Calculated properties

compound  symmetry  case  method  remark  result
C11b MoSi₂ with Ti substituted on Si sites at the (112)[11̄0] symmetric tilt grain boundary  -  one solute per 0.82 nm² of boundary area  r2SCAN  not checked against measurements; the solute relaxes over 1 Å off that site  solute binding energy at the most stable site relative to a substitutional site in bulk MoSi₂, negative if bound -1.28 eV
Ni(EtCp)2 adsorbed on Si-terminated NiSi2(111)  -  -  rev-vdW-DF2  -  shortest C–Si bond length between adsorbate and surface 1.99 Å; longest intra-adsorbate C-C bond length 1.53 Å; longest Ni–C bond in the adsorbed species 2.16 Å
α-cristobalite SiO₂(101) surface with 4.9 single silanol groups per nm²  -  C atom (in a molecule with no bond to the surface; bonded to 2 H, N and C; one of 8 alike) of intact adsorbed Hf(NEt2)4, adsorbed at a surface density of 0.61 × 10¹⁴ per cm²  HSE06 ΔSCF on r2SCAN+rVV10 geometries  its lab check passed, but had no case like this; at best metastable, as a reacted form is lower  C 1s binding energy (referenced to the vacuum level of the adsorbate-free surface, calibrated to one measured line) 291.05 eV
beta-silicon nitride  P6₃/m  substitutional Mg on the Si site, spin magnetic moments of 2 and 1 μB in charge states 0 and -1, respectively  r2SCAN  depends on the cell's size; this method missed its lab check  (-1/0) charge transition level above the VBM 0.27 eV; (-1/0) charge transition level below the CBM 4.72 eV
free pair of neutral argon and lead atoms  -  pair potential normalized to the Coulomb repulsion of the bare nuclei, lowest electronic state obtained  scalar-relativistic r2SCAN  not checked against measurements; lacks spin-orbit coupling, which matters here  interatomic screening function at 2.8 Å separation 7.94e-06; interatomic screening function at 3 Å separation -4.97e-06
fcc Ir symmetric tilt Σ5 (210)/[001] GB with B solute  -  one solute per 0.83 nm² of boundary area  r2SCAN  this method missed its lab check  solute binding energy at the most stable site relative to an interstitial site in bulk Ir, negative if bound -1.85 eV
3C-SiC  F-43m  interstitial H, in its lowest form at each charge  r2SCAN  not checked against measurements  V_rel (q = +1, EF = VBM) 2.1 Å3; relaxation volume of the defect with charge +1, electron chemical potential at the CBM 1.6 Å3; minimum dE_f/dε over defect orientations for biaxial tensile strain in the (001) plane, q = +1, EF at the VBM -56 meV/%; upper bound over defect orientations of the formation energy change per unit tensile biaxial strain in the (001) plane, charge +1, Fermi level at VBM -32 meV/%; lowest slope of formation energy vs. tensile strain among defect orientations, uniaxial stress along [110], charge +1, Fermi level at the valence band maximum -50 meV/%; maximum strain derivative of the defect formation energy over orientations, uniaxial tension along [110], charge state +1, Fermi level at the VBM 0 meV/%
NH adsorbed on Si-terminated Mo5Si3(110)  -  -  rev-vdW-DF2  -  total net Bader charge summed over the adsorbate atoms -1.18 e; work-function difference between the surface with and without the adsorbate, one adsorbate per 1.01 nm² -0.27 eV; top harmonic vibrational frequency of the adsorbed species 3396 cm-1
NH₃ on W(110) bearing a (2×1) half layer of O at threefold sites  -  non-dissociative adsorption, θ = 0.88 nm⁻²  r2SCAN+rVV10  -  shortest bond from adsorbate N to surface W 2.29 Å; maximum adsorption-induced N–H bond length change 0.006 Å
C54 titanium disilicide  -  antisite Ti on the Si sublattice  PBEsol  not checked against measurements  V_rel 5.0 Å3; dE_f/dε for biaxial strain in the (001) plane, tension positive -20 meV/%; strain derivative of the defect formation energy under uniaxial tension along [100] -20 meV/%
gas-phase reaction ZrF4(PH3) → ZrF4 + PH3  -  -  a collision-limit estimate on ωB97M-V//PBE0-D3(BJ)  not checked against measurements  log10 of the upper limit to the high-pressure-limit rate constant (s⁻¹) at 200 °C 12.5
reaction SeF₄(g) + e⁻ → SeF₃⁺(g) + F⁻(g) + e⁻  -  -  CCSD(T)//ωB97X-D3(BJ)  not checked against measurements  thermochemical threshold Eth(0 K) 9.28 eV
monoclinic HfO2  P21/c  H on O's site, on the 4e site with 3 Hf + 1 O neighbours at a mean 2.19 Å  DD-RSH-CAM  this method missed its lab check  highest stable defect charge state 1 e; minimum stable charge state -1 e
hydroxylated m-ZrO₂(1̄11) surface (4.5 bridging OH/nm²)  -  tetrakis(dimethylamido)hafnium adsorbed on a full inhibitor layer of acetylacetone (enol) (bound by Hacac + OH* → C5H7O2* + H2O; 3.0 per nm²), supercell area 1.33 nm², p_gas = 10 Pa  transition-state theory on optB88-vdW//r2SCAN+rVV10  not checked against measurements; with estimated vibrations  log₁₀ of the equilibrium fractional surface coverage of the undissociated molecule at 250 °C, reactions excluded -8.5
reaction of adsorbed cyclo[CCHCH(O)CHCHCH] with adsorbed O to adsorbed cyclo[CCCH(O)CHCHCH] and OH on Ru(101̄5)  -  -  harmonic transition-state theory on r2SCAN+rVV10//rev-vdW-DF2  the same calculation in rev-vdW-DF2 missed its lab check on barriers  lg(kf/s⁻¹) at 200 °C, site-normalised, unit coverages 0.7; lg(kf/s⁻¹) at 300 °C, site-normalised, unit coverages 2.9; lg(kf/s⁻¹) at 400 °C, site-normalised, unit coverages 4.5; log₁₀(k_−1/s⁻¹), reverse step, per site with θ = 1 for each reacting adsorbate, T = 300 °C 1.4
an isolated pair of neutral F and Ge atoms  -  lowest electronic state found, spin-unrestricted  scalar-relativistic Hartree-Fock  unlike r2SCAN's  net number of unpaired electrons at 0.2 Å 3; net number of unpaired electrons at 0.25 Å 3; net number of unpaired electrons at 0.45 Å 3
Ga in place of one Al atom 5.4 Å below the Al-terminated Al3Ti(110) surface  -  -  BEEF-vdW on rescaled rev-vdW-DF2 geometries  the same calculation in rev-vdW-DF2 missed its lab check on pure metals  substitutional impurity formation energy (μ_Ga set by gaseous GaH₃ minus 3/2 H₂, μ_Al by bulk solid Al) -1.27 eV
gaseous CaH2  -  name: calcium dihydride  binary-encounter-Bethe (BEB) theory on Hartree-Fock orbitals with an ωB97M-V threshold  not checked against measurements  total ionisation cross section σ_ion for 70 eV electrons 5.40 Å²; total ionisation cross section σ_ion for 100 eV electrons 4.67 Å²; total ionisation cross section σ_ion for 200 eV electrons 3.15 Å²; total ionisation cross section σ_ion for 500 eV electrons 1.63 Å²; total ionisation cross section σ_ion for 1000 eV electrons 0.942 Å²
180° domain wall on (010) in ferroelectric orthorhombic Pca2_1 ZrO₂ with W substituted for Zr at the wall  -  locally Pbca wall with tetragonal-mode reversal but no polar-layer shift, moving with O going through the metal plane, one q = +2 defect per 54 Å² of wall, located at (0, 0, 0) in the non-polar parent cell  HSE06 on r2SCAN+rVV10 geometries  not checked against measurements; uncorrected for its images' field, which can attract the wall  ΔE‡ of the domain-wall step through the defect, easier direction 0.895 eV; ΔE‡ of the domain-wall step through the defect, harder direction 0.966 eV; largest overall uphill energy for the domain wall to get past the defect, easier of the two directions 1.078 eV; highest overall energy barrier for domain-wall motion past the defect in the harder direction 1.079 eV
free pair of neutral sodium and iridium atoms  -  lowest electronic state identified  scalar-relativistic r2SCAN  -  energy separation of the two lowest-lying electronic configurations found at an internuclear distance of 1.8 Å 0.82 eV; energy separation of the two lowest-lying electronic configurations found at an internuclear distance of 2 Å 0.44 eV; energy separation of the two lowest-lying electronic configurations found at an internuclear distance of 2.2 Å 0.23 eV
reaction Mo((CH3)3CNH2)((CH3)3CN)(NH2)* → Mo((CH3)3CN)(NH2)* + (CH3)3CNH2* on Mo/N-terminated β-Mo2N(001)  -  -  harmonic transition-state theory on rev-vdW-DF2  this method missed its lab check on barriers; the saddle is mainly another motion than the bond's breaking  log10 k_fwd (s⁻¹) at 200 °C 8.8; log10 k_fwd (s⁻¹) at 300 °C 9.8; log10 k_fwd (s⁻¹) at 400 °C 10.5
the aqueous reaction SiF3(NH2) + H2O → NH3 + SiF3(OH)  -  undissociated molecules at 1 mol/L in pure water, no explicit solvent  DLPNO-CCSD(T)/CBS//B3LYP-D4 plus ωB97M-V/SMD solvation  checked against only a few measurements  change in Gibbs energy on reaction at 25 °C -33.2 kJ mol⁻¹
polar Pca2₁ phase of Hf₀.₅Zr₀.₅O₂ with 6.25 cat.% Gd and compensating vacancies on 1.56% of O sites  -  film orientation (111), biaxial strain -2%, alloy model: one Hf₁₅Zr₁₅Gd₂O₆₃ SQS, domain state: single, tensor axes: 1 = long axis, 3 = P direction from the fluorite reference  r2SCAN  not checked against measurements  C11 394 GPa; C22 396 GPa; C33 391 GPa; C23 136 GPa; C13 133 GPa; C12 166 GPa
cassiterite (tin dioxide)  -  tin–oxygen divacancy, charge -1, spin 1/2, about C1 symmetry, nucleus: O with 2 Sn at 2.07 to 2.09 Å, with the most spin  HSE06  -  smallest-magnitude principal value of the ¹⁷O hyperfine tensor 81.3 MHz; intermediate-magnitude principal value of the ¹⁷O hyperfine tensor 85.3 MHz; largest-magnitude principal value of the ¹⁷O hyperfine tensor -319 MHz; core-polarisation term of the isotropic ¹⁷O HFCC 115 MHz
reaction SiFClI(g) + e⁻ → SiClI⁺(g) + F⁻(g) + e⁻  -  -  PBE0-D3(BJ)//ωB97X-D3(BJ)  not checked against measurements  thermochemical threshold Eth(0 K) 10.41 eV
polar orthorhombic (Pca21) ZrO2 with Ti on 6.25% of the cation sites  -  (001) film at -3% biaxial strain, one quasi-random Zr30Ti2O64 cell, uniform polarization reversal with oxygen crossing the cation planes, through Pbcm  r2SCAN+rVV10  -  mean distance moved by the anions relative to the cations 0.659 Å; average dynamical charge per anion along the switching path -1.92 e
amorphous InGaZnO₄ generated with a cooling rate of 270 K/ps  -  In atom (bonded to 5 O at 2.05 to 2.34 Å), melt-quench model no. 5, without defects  r2SCAN with semicore states  such values missed their lab check, which had only other elements; a learned potential made the glass  ¹¹⁵In C_Q 189 MHz
solid Mn2(C8H19N2)2(NEt2)2 (C8H19N2 has SMILES CC[N-]C(C)(C)CN(C)C)  -  molecular crystal, space group P1̄, Z = 2 in the primitive cell  rev-vdW-DF2  the crystal's bond lengths may be wrong, to judge by measurements  ρ_calc 1.237 g/cc
gas-phase dissociative electron attachment e⁻ + ZnEt(OSiMe3) → Zn(OSiMe3) + C2H5⁻  -  -  B2GP-PLYP-D3(BJ)//ωB97X-D3(BJ)  not checked against measurements  thermochemical threshold Eth(0 K) 3.28 eV
gas-phase dissociative electron attachment e⁻ + Se(SiMe3)F → Se(SiMe3) + F⁻  -  -  B2GP-PLYP-D3(BJ)//ωB97X-D3(BJ)  not checked against measurements  thermochemical threshold Eth(0 K) -0.10 eV
Ba₄Bi₃  I4̄3d  r2SCAN-relaxed structure  LAK  without dispersion, so weakly bound layers or chains may lie too far apart  average Fermi velocity 2.18 ×10⁵ m/s
Pca2_1 HfO₂(111) ferroelectric capacitor with V-terminated VN(111) electrodes under short-circuit boundary conditions  -  tFE = 6 cation layers, B1-VN strained to the FE lattice, abrupt monodomain model, P vs. cubic fluorite  r2SCAN+rVV10  the same calculation in HSE06 missed its lab check; the electrode is strained by up to 7.3%; an electrode reconstructed  electron injection barrier at the electrode from which the polarization points away 1.36 eV; φBn at the interface where P points from the film into the electrode 1.52 eV; hole injection barrier at the electrode from which the polarization points away 3.60 eV; hole barrier height for polarization directed toward the interface 3.44 eV